Simulation summary

Crystal	Symmetry	Case	Functional	Remark	Result	measured
amorphous Al2O3 with 7.2 OH/nm²	-	reaction O-H* + SiMe2(nBu)(NMe2) → O-SiMe2(nBu)* + HNMe2 (SiMe2(nBu)(NMe2) = butyl(dimethylamino)dimethylsilane), 2.22 nm² cell, gas at 10 Pa	transition-state theory on optB88-vdW//r2SCAN+rVV10	r2SCAN+rVV10 missed its lab check on sticking probabilities; a lower path may exist; one patch of a glass that a learned potential made; the slab has a lower form	log10 of the site-normalized net reaction rate in s⁻¹ at 150 °C, with competing channels neglected -0.1; log10 of the site-normalized net reaction rate in s⁻¹ at 250 °C, with competing channels neglected -0.5; log10 of the site-normalized net reaction rate in s⁻¹ at 350 °C, with competing channels neglected -1.2; log10 of the site-normalized net reaction rate in s⁻¹ at 450 °C, with competing channels neglected -1.7	-
the gas-phase dissociative electron attachment e⁻ + GaBr3(NHMe2) → GaBr3⁻ + HNMe2	-	-	ωB97M-V//ωB97X-D3(BJ)	not checked against measurements	0 K thermochemical limit for the reaction -0.49 eV	-
the gas-phase reaction IrF6 → IrF5 + F	-	-	a collision-limit estimate on CCSD(T)//PBE0-D3(BJ)	not checked against measurements	upper bound on log10(k∞/s⁻¹) at 200 °C -13.3; upper bound on log10(k∞/s⁻¹) at 300 °C -7.8; upper bound on log10(k∞/s⁻¹) at 400 °C -3.9	-
gaseous WCl3Br2	-	name: dibromotrichlorotungsten	ωB97M-V without VV10//ωB97X-D3(BJ)	-	magnitude of the dipole moment 0.57 D	-
gas-phase reaction ZrCp2(OiPr)2 → ZrCp2(OiPr) + OiPr	-	-	ωB97M(2)//PBE0-D3(BJ)	not checked against measurements	enthalpy of bond dissociation at 298 K 409.5 kJ mol⁻¹	-
the gas-phase dissociative ionization e⁻ + ReO3F → ReO3⁺ + F + 2 e⁻	-	-	r2SCAN-D4//ωB97X-D3(BJ)	not checked against measurements	0 K thermochemical limit for the reaction 16.11 eV	-
surface reaction Rh(CH3CH(CH2)CH3)Cl2(ads) + H(ads) → RhCl2(ads) + CH3CH(CH3)CH3(ads) on Al/Rh-terminated RhAl(110)	-	-	optB88-vdW//rev-vdW-DF2	the same calculation in rev-vdW-DF2 missed its lab check	E_act vs. separately adsorbed reactants 0.75 eV	-
dinickel silicide	Pnma	(111) facet, outer planes as cut: Si/Ni2/Si/Si at depths of 0.0/0.2/0.4/0.6 Å, axes: 5.0 × 3.7 × 7.0 Å	rev-vdW-DF2	not checked against measurements	workfunction 4.88 eV	Ni2Si (Pnma): work function 4.94 eV
amorphous In-Zn oxide (In:Zn = 5:1)	-	O atom (neighbours In at 2.14 Å (which has 5 O), In at 2.18 Å (5 O), In at 2.28 Å (6 O), In at 2.33 Å (6 O); 2.43 Å from the defect) at interstitial H (charge -1; as H on metal; nearest metals In at 1.9 Å, In at 1.9 Å, In at 2.1 Å, In at 3.0 Å and In at 3.2 Å)	LAK on r2SCAN geometries	such values missed their lab check; a learned potential made the glass; usually not the lowest form at this charge	nuclear quadrupole coupling constant C_Q of ¹⁷O 2.35 MHz; asymmetry parameter of the nuclear quadrupole interaction 0.32	-
bare W(110) slab	-	WCl5 adsorbed on a full inhibitor layer of aniline (bound by aniline → C6H6N* + ½ H2; 2.0 per nm²), less one molecule per cell,, 1.48 nm² cell	r2SCAN+rVV10	not checked against measurements	molecular adsorption energy (negative if bound) -6.57 eV	-
gas-phase reaction CH3N(CH3)CHO → HN(CH3)2 + CO	-	-	r2SCAN-D4//PBE0-D3(BJ)	the same calculation in ωB97M-V missed its lab check on main-group barriers	ΔH‡(298 K), single step 324.0 kJ mol⁻¹	-
hydrogenated a-SiCN containing 39 atom % H (Si36N22C28H54 supercell)	-	reaction Si-N + HBr → Si-Br + H-N of one molecule with one Si-N bond, at one 1.77 Å bond picked for a low transition state, with the attacked Si bonded to 1 H, 1 N and 2 C, and the leaving N to 1 H and 2 Si at angles of 114° and 121° to the bond	rev-vdW-DF2 on r2SCAN+rVV10 geometries	barely checked against measurements; the glass is a bond-switching model; probably about 0.2 eV too low, to judge by coupled cluster on molecules; the highest of 2 saddles	barrier height ΔE‡ relative to the infinitely separated molecule and glass -0.13 eV; barrier height from the molecule's lowest-energy configuration adjacent to the bond 0.30 eV	-
fluorine substituting for oxygen in amorphous gallium zinc oxide with Ga:Zn = 5:1	-	at an O site originally bonded to Ga at 1.84 Å, Ga at 1.92 Å, Ga at 1.96 Å	HISS	a learned potential made the glass; not checked against measurements; one site in one model	(1+/1-) level's depth below the conduction band minimum -0.19 eV	-
perovskite cell of 4 SrTiO3 units with 1 of its strontium atoms replaced by barium	-	(110) film at +2% biaxial strain, space group Pm, pseudocubic axes a ≤ b	LDA	the same calculation in PBEsol on the r2SCAN+rVV10 structure missed its lab check; for one orientation of the dopants	optical dielectric constant ε_opt (E ∥ a) 6.19; electronic dielectric constant ε_∞ along b 6.19; high-frequency relative permittivity parallel to the c axis 5.81	-
the (111) surface of cubic (fluorite, Fm-3m) CeO2	-	bare, lowest termination found	r2SCAN+rVV10	not checked against measurements	surface energy 1.06 J/m²	-
amorphous In-Ga mixed oxide with a molar In-to-Ga ratio of 1:2	-	O atom (neighbours Ga at 1.86 Å (which has 4 O), Ga at 1.88 Å (5 O), In at 2.14 Å (5 O); 2.71 Å from the defect) at an O vacancy (charge +1; the missing O was bonded to 2 In and 1 Ga; nearest metals Ga at 1.7 Å, In at 2.0 Å, In at 2.3 Å, Ga at 3.4 Å and Ga at 3.4 Å)	r²SCAN	a learned potential made the glass; this form is never the stable one in HSE06	local s spin magnetization inside the PAW sphere 0.006 electrons; p spin population ρ_p inside the atom's PAW sphere 0.038 electrons	-